Simulation summary

When hexagonal NiTi₂P₂ in P6₃/mmc is calculated with r2SCAN meta-GGA, the bare conduction-electron plasma energy E_p is 2.23 eV, the lowest plasmon energy ħω_pl is 19.87 eV, the absorptance averaged over the solar spectrum in the opaque limit is 45 %, the luminous transmittance of a 10 nm thick film is 28 %, the hyperbolic spectral bandwidth Δ(ħω) is 0.00 eV and the mean interband ε″ (800–2500 nm) is 41.
We ran r²SCAN+rVV10 on trigonal AgYSrBr₆ in P-31c and found that its energy spacing of the two uppermost valence bands is 0.00 eV.